Relaxed structures from a DFT study of Pd on In's site in InP (F-43m)

They can include metastable forms and reference structures, such as a clean host or a free molecule. Learned potentials proposed many of the starting structures, and made any amorphous part.

A periodic cell (In107P108Pd, net moment 3 μB), relaxed in HSE06:
216
Lattice="0 0 17.7201 0 17.7203 0 -17.7203 0 0" pbc="T T T"
In -11.817 0 0
In -5.904 0 0
In -14.8 2.921 0.001
In -2.918 2.918 0
In -8.86 2.951 0
In -11.824 5.896 -0.001
In -5.895 5.895 0
In 0 5.904 0
In -14.769 8.861 0
In -8.86 8.86 -0.001
In -2.951 8.86 0
In -11.825 11.825 0
In -5.896 11.824 -0.001
In 0 11.817 0
In -8.861 14.769 0
In -2.921 14.8 0.001
Pd -17.717 17.717 0.004
P -16.333 1.391 1.387
P -1.391 16.333 1.387
P -10.338 1.476 1.476
P -4.426 1.475 1.476
P -13.309 4.412 1.472
P -7.382 4.428 1.476
P -1.474 4.426 1.475
P -16.244 7.383 1.476
P -10.342 7.379 1.474
P -4.428 7.382 1.476
P -13.293 10.339 1.476
P -7.379 10.342 1.474
P -1.476 10.338 1.476
P -16.247 13.296 1.474
P -10.339 13.293 1.476
P -4.412 13.309 1.472
P -13.296 16.247 1.474
P -7.383 16.244 1.476
In -14.801 0.003 2.919
In -2.921 -0.001 2.92
In 0 2.92 2.921
In -11.82 2.951 2.95
In -0.004 14.801 2.919
In -8.861 0 2.951
In -5.903 2.952 2.952
In -14.77 5.901 2.95
In -8.861 5.905 2.951
In -2.952 5.903 2.951
In -11.816 8.86 2.951
In -5.905 8.861 2.951
In 0 8.861 2.951
In -14.77 11.819 2.95
In -8.86 11.816 2.951
In -2.951 11.82 2.95
In -11.819 14.77 2.95
In -5.901 14.77 2.951
P -13.31 1.473 4.41
P -7.382 1.476 4.428
P -1.475 1.475 4.426
P -16.249 4.412 4.411
P -10.34 4.427 4.427
P -4.43 4.43 4.43
P -13.293 7.381 4.427
P -7.384 7.384 4.428
P -1.476 7.382 4.428
P -16.244 10.339 4.427
P -10.337 10.337 4.428
P -4.427 10.34 4.427
P -13.292 13.292 4.429
P -7.381 13.293 4.427
P -1.472 13.31 4.41
P -16.247 16.246 4.424
P -10.339 16.245 4.427
P -4.412 16.249 4.411
In -11.825 0 5.895
In -5.896 0.001 5.896
In 0 0 5.903
In -14.77 2.951 5.901
In -8.861 2.952 5.905
In -2.952 2.952 5.903
In -11.815 5.906 5.905
In -5.907 5.907 5.906
In -0.001 5.896 5.896
In -14.769 8.86 5.905
In -8.861 8.861 5.906
In -2.951 8.861 5.905
In -11.815 11.815 5.905
In -5.906 11.815 5.905
In 0 11.825 5.895
In -14.77 14.77 5.901
In -8.86 14.77 5.905
In -2.951 14.77 5.901
P -16.244 1.476 7.382
P -10.342 1.473 7.378
P -4.428 1.476 7.382
P -13.293 4.427 7.38
P -7.383 4.428 7.384
P -1.476 4.428 7.382
P -16.246 7.379 7.378
P -10.338 7.383 7.383
P -4.428 7.383 7.384
P -13.292 10.337 7.383
P -7.383 10.338 7.383
P -1.473 10.342 7.378
P -16.244 13.293 7.381
P -10.337 13.292 7.383
P -4.427 13.293 7.38
P -13.293 16.245 7.381
P -7.379 16.246 7.378
P -1.476 16.244 7.382
In -14.769 0 8.86
In -8.86 0.001 8.86
In -2.951 0 8.86
In -11.815 2.952 8.859
In -5.905 2.951 8.861
In 0 2.951 8.86
In -14.769 5.905 8.86
In -8.86 5.906 8.86
In -2.951 5.905 8.861
In -11.815 8.861 8.86
In -5.906 8.86 8.86
In -0.001 8.86 8.86
In -14.769 11.816 8.86
In -8.861 11.815 8.86
In -2.951 11.815 8.859
In -11.816 14.77 8.86
In -5.905 14.769 8.86
In 0 14.769 8.86
P -13.293 1.476 10.338
P -7.378 1.473 10.343
P -1.476 1.476 10.338
P -16.244 4.428 10.339
P -10.337 4.428 10.337
P -4.426 4.427 10.34
P -13.292 7.384 10.337
P -7.382 7.383 10.338
P -1.473 7.378 10.343
P -16.246 10.342 10.342
P -10.338 10.338 10.337
P -4.428 10.337 10.337
P -13.293 13.293 10.339
P -7.384 13.292 10.337
P -1.476 13.293 10.338
P -16.244 16.244 10.337
P -10.342 16.247 10.342
P -4.428 16.244 10.338
In -11.824 0.001 11.824
In -5.895 0 11.825
In 0 0 11.816
In -2.95 2.95 11.821
In -14.769 2.952 11.817
In -8.859 2.951 11.815
In -11.814 5.907 11.814
In -5.905 5.905 11.815
In 0 5.895 11.825
In -14.769 8.861 11.815
In -8.86 8.86 11.814
In -2.951 8.859 11.815
In -11.815 11.815 11.814
In -5.907 11.814 11.814
In -0.001 11.825 11.824
In -14.77 14.77 11.819
In -8.861 14.769 11.815
In -2.952 14.769 11.817
P -16.245 1.474 13.294
P -10.338 1.476 13.292
P -4.408 1.47 13.312
P -13.291 4.43 13.29
P -7.38 4.427 13.294
P -1.47 4.408 13.312
P -16.244 7.382 13.292
P -10.337 7.383 13.292
P -4.426 7.38 13.294
P -13.293 10.34 13.293
P -7.383 10.337 13.292
P -1.476 10.339 13.292
P -16.249 13.31 13.308
P -10.34 13.293 13.293
P -4.43 13.291 13.29
P -13.309 16.249 13.308
P -7.382 16.245 13.292
P -1.474 16.245 13.294
In -14.8 -0.001 14.8
In -8.86 0 14.769
In -2.918 -0.001 14.802
In -5.899 2.95 14.77
In 0.001 2.918 14.802
In -11.818 2.952 14.768
In -14.769 5.903 14.768
In -8.859 5.905 14.769
In -2.95 5.899 14.77
In -11.815 8.861 14.769
In -5.905 8.859 14.769
In 0 8.86 14.769
In -14.77 11.82 14.769
In -8.861 11.815 14.769
In -2.952 11.818 14.768
In -11.82 14.77 14.769
In -5.903 14.769 14.768
In 0.001 14.8 14.8
P -13.294 1.475 16.245
P -7.383 1.476 16.244
P -16.245 4.426 16.246
P -10.339 4.428 16.244
P -4.408 4.409 16.25
P -13.292 7.382 16.244
P -7.378 7.378 16.247
P -1.476 7.383 16.244
P -16.244 10.338 16.244
P -10.342 10.342 16.247
P -4.428 10.339 16.244
P -13.31 13.31 16.248
P -7.382 13.293 16.244
P -1.475 13.294 16.245
P -10.338 16.244 16.244
P -4.426 16.245 16.246
P -1.381 1.382 16.338
P -16.333 16.333 16.329
In -14.801 14.801 17.717

A periodic cell (In107P108Pd, charge -2, net moment 1 μB), relaxed in HSE06:
216
Lattice="0 0 17.7201 0 17.7203 0 -17.7203 0 0" pbc="T T T"
In -8.862 2.944 0.001
In -11.831 5.888 0.009
In -0.005 5.882 0.005
In -14.771 8.858 0.001
In -8.858 8.863 0.001
In -2.95 8.859 0
In -5.883 11.839 0.004
In -8.861 14.775 0
In -2.85 14.853 0.022
In -11.85 17.715 0.005
In -14.864 2.873 0.069
P -1.295 16.377 1.35
P -16.376 1.381 1.461
P -10.348 1.473 1.475
P -4.4 1.482 1.467
P -13.315 4.408 1.471
P -7.381 4.425 1.477
P -1.478 4.412 1.48
P -16.245 7.378 1.477
P -10.338 7.378 1.474
P -4.431 7.383 1.477
P -13.288 10.335 1.477
P -7.375 10.349 1.471
P -1.475 10.34 1.474
P -16.238 13.296 1.475
P -10.341 13.296 1.477
P -4.39 13.328 1.455
P -13.328 16.244 1.475
P -7.375 16.249 1.471
In -8.861 0 2.945
In -14.818 0.053 2.923
In -17.672 2.938 2.941
In -5.885 2.938 2.937
In -2.943 5.893 2.94
In -5.903 8.866 2.948
In 0 8.859 2.949
In -14.775 11.822 2.944
In -8.856 11.825 2.947
In -2.946 11.834 2.945
In -11.838 14.784 2.936
In -5.88 14.778 2.942
In -0.018 14.826 2.896
In -2.854 17.699 2.872
In -11.827 2.952 2.955
In -14.765 5.899 2.956
In -8.858 5.902 2.95
In -11.811 8.861 2.951
P -13.288 1.474 4.437
P -7.379 1.477 4.423
P -1.47 1.487 4.426
P -10.336 4.429 4.429
P -4.429 4.429 4.429
P -13.286 7.385 4.431
P -7.382 7.387 4.426
P -1.48 7.383 4.429
P -16.242 10.337 4.43
P -10.331 10.342 4.426
P -4.426 10.347 4.422
P -13.291 13.292 4.429
P -7.372 13.301 4.419
P -1.462 13.31 4.411
P -16.238 16.245 4.427
P -10.341 16.243 4.424
P -4.392 16.265 4.395
P -16.241 4.448 4.45
In -17.718 0.002 5.89
In -11.815 0.004 5.904
In -8.858 2.949 5.902
In -2.947 2.944 5.899
In -14.763 2.955 5.904
In -11.814 5.904 5.907
In -5.904 5.905 5.901
In 0 5.912 5.913
In -14.768 8.86 5.906
In -8.859 8.862 5.903
In -2.952 8.866 5.899
In -11.814 11.819 5.901
In -5.903 11.821 5.9
In -0.002 11.828 5.893
In -14.774 14.776 5.899
In -8.856 14.773 5.895
In -2.947 14.775 5.887
In -5.885 17.717 5.883
P -16.243 1.477 7.384
P -10.335 1.477 7.386
P -4.432 1.477 7.384
P -13.287 4.431 7.391
P -7.385 4.431 7.381
P -1.479 4.431 7.386
P -16.241 7.387 7.391
P -10.335 7.385 7.383
P -4.43 7.387 7.379
P -13.287 10.338 7.382
P -7.381 10.341 7.379
P -1.476 10.344 7.377
P -16.242 13.29 7.384
P -10.331 13.294 7.378
P -4.426 13.298 7.374
P -13.288 16.243 7.385
P -7.375 16.249 7.371
P -1.475 16.246 7.381
In -14.771 -0.001 8.863
In -8.858 -0.001 8.857
In -2.951 0 8.862
In -11.817 2.947 8.867
In -0.002 2.949 8.863
In -5.911 2.95 8.86
In -14.771 5.9 8.867
In -8.863 5.904 8.862
In -2.955 5.907 8.859
In -11.816 8.858 8.862
In -5.906 8.862 8.858
In -0.004 8.863 8.856
In -14.768 11.814 8.86
In -8.858 11.817 8.858
In -2.952 11.821 8.855
In -11.81 14.769 8.859
In -5.903 14.772 8.854
In 0 14.771 8.861
P -13.296 1.475 10.346
P -7.391 1.477 10.338
P -1.478 1.475 10.343
P -16.244 4.424 10.346
P -10.34 4.428 10.342
P -4.436 4.432 10.334
P -13.29 7.379 10.341
P -7.385 7.385 10.335
P -1.478 7.386 10.335
P -16.241 10.328 10.333
P -10.335 10.337 10.335
P -4.43 10.341 10.333
P -13.285 13.288 10.334
P -7.381 13.294 10.334
P -1.479 13.291 10.337
P -16.245 16.243 10.342
P -10.337 16.246 10.341
P -4.431 16.243 10.338
In -5.907 0.005 11.816
In -14.789 2.93 11.841
In -8.871 2.947 11.824
In -2.959 2.956 11.82
In -11.823 5.896 11.824
In -5.911 5.904 11.816
In -0.008 5.901 11.819
In -14.77 8.852 11.82
In -8.862 8.858 11.817
In -2.955 8.862 11.814
In -11.813 11.813 11.816
In -5.903 11.82 11.816
In 0.001 11.807 11.808
In -14.764 14.763 11.82
In -8.857 14.77 11.818
In -2.942 14.781 11.828
In -11.829 17.711 11.83
In -0.005 17.716 11.837
P -16.26 1.468 13.321
P -10.35 1.474 13.303
P -4.436 1.475 13.284
P -13.3 4.421 13.299
P -7.391 4.428 13.292
P -1.479 4.43 13.29
P -16.244 7.374 13.297
P -10.34 7.379 13.292
P -4.435 7.387 13.288
P -13.287 10.329 13.289
P -7.384 10.339 13.289
P -1.479 10.335 13.291
P -16.24 13.27 13.271
P -10.335 13.291 13.291
P -4.429 13.292 13.292
P -13.312 16.248 13.309
P -7.381 16.243 13.296
P -1.477 16.241 13.308
In -8.862 -0.001 14.776
In -2.902 0.065 14.803
In -11.853 2.926 14.794
In -0.074 2.899 14.819
In -5.899 2.955 14.766
In -14.789 5.878 14.79
In -8.87 5.897 14.774
In -2.959 5.9 14.765
In -11.817 8.852 14.773
In -5.91 8.861 14.77
In -0.002 8.857 14.772
In -14.763 11.816 14.764
In -8.858 11.818 14.771
In -2.945 11.824 14.777
In -17.669 14.782 14.781
In -11.826 14.765 14.768
In -5.884 14.783 14.783
In -14.861 17.649 14.842
P -7.377 1.475 16.246
P -10.35 4.417 16.246
P -4.436 4.436 16.246
P -13.296 7.374 16.245
P -7.391 7.382 16.243
P -1.478 7.377 16.245
P -16.243 10.337 16.243
P -10.335 10.334 16.243
P -4.431 10.338 16.244
P -13.287 13.283 16.245
P -7.379 13.297 16.244
P -1.468 13.297 16.233
P -10.348 16.246 16.247
P -4.399 16.255 16.239
P -1.411 1.39 16.331
P -13.342 1.459 16.259
P -16.261 4.398 16.252
P -16.372 16.262 16.335
Pd -17.667 0.026 17.695
In -5.875 0.003 17.718
In -2.903 2.917 17.655
In -5.907 5.904 17.716
In -17.718 11.832 17.718
In -11.815 11.816 17.716
In -14.818 14.798 17.664
